r2SCAN on r2SCAN+rVV10 geometries gives the adsorbed product of the step O-H* + O-Hf(C5H5)(NMe2)2* → (O)2Hf(C5H5)(NMe2)* + HNMe2 (earlier: HfCp(NMe2)3 binds at O-H and loses NMe2 as HNMe2) on hydroxylated monoclinic HfO2(001), with 7.6 bridging OH per nm² (coverage 0.95 per nm²) (remark: the product may have lower forms) a shift of the vacuum level by the adsorbate (relative to the adsorbate-free surface) of -0.56 eV.